First-principles data

| formula | space group | functional | result |
|---|---|---|---|
| monoclinic LiHoMgWN4 | P21/c, no. 14 | r2SCAN | volume 13.4 Å³ per atom |
| monoclinic lead bismuth gold sulfide Pb2BiAuS4 | Cm, no. 8 | rev-vdW-DF2 | theoretical band gap 0.60 eV |